o-hafnium dioxide [#29], diffusion of interstitial Ni, path: the lowest for long-range travel along one line, charge +2 by PBEsol (remark: the supercell may bias an open shell's anisotropy; not checked against measurements) → slope of migration energy vs. tensile biaxial strain in the (001) plane -63 meV/%, change in migration barrier per unit tensile strain, uniaxial stress along [100] -54 meV/%
4H-carborundum, diffusion of Si-site Ge via Si vacancies, path: the lowest for long-range travel, charge 0 by PBEsol (remark: a rival form or path lies close; the pair may not be bound; the supercell may bias an open shell's anisotropy; not checked against measurements) → slope of migration energy vs. tensile biaxial strain in the (001) plane -211 meV/%, minimum strain derivative of the migration barrier over orientations, uniaxial stress along [100] (tensile strain positive) -136 meV/%, upper limit over orientations of the slope of hopping barrier versus tensile strain, uniaxial loading along [100] 4 meV/%